r2SCAN predicts that the (111) surface of Pd9ZnSb2 [P4/mmm] has a surface energy per unit area of 1.38 J/m2.
r2SCAN+rVV10 gives tetragonal Bi1 Ca1 In2 [P4mm] a G-modulus of 14 GPa and an E of 38 GPa.
r2SCAN gives orthorhombic Bi2 Fe1 Te4 [Pnma] a total magnetic moment per atom of 0.00 μB/atom.
r2SCAN with independent particles and G0W0's gap, where absorption reaches 1 per μm gives monoclinic mercurous tungstate [C2/c] (gap: G0W0, wavelength: 589, thickness: 500) (remark: by direct transitions alone, 0.16 eV above the indirect gap) an absorption onset (α = 1 μm⁻¹) of 3.59 eV.
r2SCAN gives tetragonal Al1 Mg3 Sc4 [P4/mmm] an atomic volume of 22.1 Å³/atom.
r2SCAN predicts that rhombohedral La3 O6 Sc1 [R-3] has a high-frequency dielectric constant ε<sub>∞</sub> (r2SCAN) of 4.10.
r2SCAN predicts that Pd5Se [C2/m] has a formation energy of -0.10 eV per atom.
HSE06 gives wurtzite-stannite Cu2HgGeS4 [Pmn21] a calculated minimum direct band gap of 1.19 eV. In the lab, Cu2HgGeS4 (Pmn21) shows a band gap of 1.6 eV (high-temperature orthorhombic).
r2SCAN predicts that tetragonal Ga2 Se1 Si1 [I-42d] has an atomic volume of 23.1 Å³/atom.
r2SCAN predicts that the (110) surface of Ti2GaSi3 [Amm2] has an electron work function of 4.21 eV.
Boltzmann equation in PET-OMat, on a structure that the potential relaxed and DFT didn't gives monoclinic copper(II) iodate [P2<sub>1</sub>] (temperature: 300) (remark: without scattering by spins) a BTE-calculated LTC along the b axis at 300 K using a machine-learning force field (MLFF) of 0.96 W m-1 K-1 and a MLIP-based BTE lattice thermal conductivity along c at 300 K of 1.28 W m-1 K-1.
an optimally tuned hybrid (PBE-based) gives tetragonal Al1 B1 Cu2 S4 [I-4] a short-range HFX fraction α<sub>SR</sub> (tuned) of 24.4 % and a spread of the Wannier function used for tuning of 3.82 Å².
r2SCAN, from the optical spectrum gives tetragonal Cu3 Li2 [I4/mmm] a Drude plasma energy ħω_p of 7.48 eV.
strained cells' levels (r2SCAN, without spin-orbit coupling) gives cubic cobalt antimony sulfide [P2<sub>1</sub>3] a deformation potential constant E<sub>1</sub> for electrons of 2.0 eV.
r2SCAN+rVV10 gives the (21-34) surface of rhombohedral Ge1 Pb1 S2 [R3m] a surface energy per unit area of 0.34 J/m2.
strained cells' stresses (r2SCAN+rVV10) gives Na4ZnP2 [R-3m] a longitudinal modulus C<sub>L</sub> as entered in AMSET of 46 GPa.